Calculations on K$_2$WCl$_6$ (I4/mmm) with r2SCAN+U+rVV10 yield a volume per atom of 26.0 Å^3/atom. With r2SCAN, we obtain for Na$_3$Al$_3$Sb$_4$ (I$\bar{4}$3d) a volume per atom of 25.4 Å^3/atom. With r2SCAN+D4, we obtain for PtSe2 (P21/c) a computed E$_g$ of 1.36 eV. In the lab, PtSe2 (1T, P-3m1) shows a band gap of 0.62 eV (film, bilayer, scanning tunneling spectroscopy). With PBE, we obtain for EuSiF$_6$ (R$\bar{3}$) a D$_{calc}$ of 3.58 g/cm3, a ΔE vs. competing phases of -44 meV per atom and an energy of cohesion of 5.10 eV/atom. Calculations on Cs3CuCl5 (P-1) with r2SCAN+rVV10 yield an E$_f$ of -1.81 eV/atom. With HSE06, we obtain for Ho$_2$(BF$_4$)$_3$F$_3$ (Pc) an E$_f$ of -3.50 eV/atom. Calculations on Zr$_4$Ru$_7$Ge$_6$ (Im$\bar{3}$m) with r2SCAN yield a computed E$_g$ of 0.00 eV. With r2SCAN+rVV10, we obtain for Ge2C8F7 (P1) (no spin) a volume per atom of 11.6 Å^3/atom. Calculations on RbAuBr3Cl (P21) with r2SCAN+rVV10 yield a volume per atom of 31.2 Å^3/atom. With PBEsol, we obtain for Nb$_6$O$_{13}$ (C2/m) a total magnetic moment per atom of 0.00 μB/atom. With r2SCAN+rVV10, we obtain for MnGa$_2$Sb$_2$ (Ibam) a total magnetic moment per atom of 0.59 μB/atom. With r2SCAN, we obtain for TaBeB (P6$_3$/mmc) an E$_f$ of -0.71 eV/atom. Calculations on BaSrSF$_2$ (P4/nmm) with r2SCAN+rVV10 yield a D$_{calc}$ of 4.69 g/cm3, a ΔE vs. competing phases of 80 meV per atom and an energy of cohesion of 5.27 eV/atom. Calculations on MoSeO$_5$ (Cm) with r2SCAN yield a D$_{calc}$ of 3.60 g/cm3, a ΔE vs. competing phases of 54 meV per atom and an energy of cohesion of 4.63 eV/atom. Calculations on Na$_3$CrCl$_6$ (P$\bar{3}$1c) with r2SCAN+U yield a volume per atom of 24.1 Å^3/atom. Calculations on FrCsTe (P-62m) with r2SCAN+rVV10 yield a volume per atom of 52.3 Å^3/atom. Calculations on LuBO$_3$ (Pnma) with r2SCAN yield an E$_f$ of -3.24 eV/atom. With r2SCAN0, we obtain for NaLuF$_4$ (P3) a total magnetic moment per atom of 0.00 μB/atom. With r2SCAN+U, we obtain for TbGaWO6 (P21) (no spin) (remark: 4f levels left out) a computed E$_g$ of 3.94 eV. With r2SCAN+U, we obtain for Ag$_3$NiF$_6$ (P2$_1$/c) a maximum local magnetic moment of 1.74 μ_B, a J$_s$ of 0.00 T and a magnetic energy difference ΔE = E$_{other}$ − E$_{FM}$ (lowest-energy other order) of -29 meV per magnetic atom. Calculations on LiTlHgTe2 (I-4m2) with HSEsol yield a total magnetic moment per atom of 0.00 μB/atom. Calculations on PdAg (Fd$\bar{3}$m) with r2SCAN yield a D$_{calc}$ of 11.17 g/cm3, a ΔE vs. competing phases of -22 meV per atom, an energy of cohesion of 3.56 eV/atom and an electronic density of states at the Fermi level N(E$_F$) of 0.53 per eV per atom. Calculations on Na$_2$FeO$_3$ (C2) (double counting: following, kelvin: 600) with PBEsol+DMFT at 600 K yield a relative spectral weight of the magnetic ions at the poorer edge of that gap of 4 %. Calculations on Cr3SnC (Pm-3m) with r2SCAN yield a shear modulus G of 68 GPa and a Young's modulus (Y) of 172 GPa.